First-principles data

1. crystalline SiO2 in the α-cristobalite form, (101) face, with 4.9 F atoms/nm², ligand transfer F* + NbCl5 → Cl* + NbFCl4, which hands Cl to a top Si atom (originally bonded to 3 O and 1 F), surface unit cell of 1.63 nm²: transition-state theory on ωB97M-V//r²SCAN+rVV10 (remark: r2SCAN+rVV10 missed its lab check on barriers; a higher saddle may lie on the way) log10 of the reaction rate per free site (s⁻¹) from the gas at 1 Torr and 150 °C -7.5, log10 of the reaction rate per free site (s⁻¹) from the gas at 1 Torr and 250 °C -6.1, log10 of the reaction rate per free site (s⁻¹) from the gas at 1 Torr and 350 °C -5.2, log10 of the rate constant (s⁻¹) from the adsorbed state at 150 °C -0.4, log10 of the rate constant (s⁻¹) from the adsorbed state at 250 °C 1.9, log10 of the rate constant (s⁻¹) from the adsorbed state at 350 °C 3.5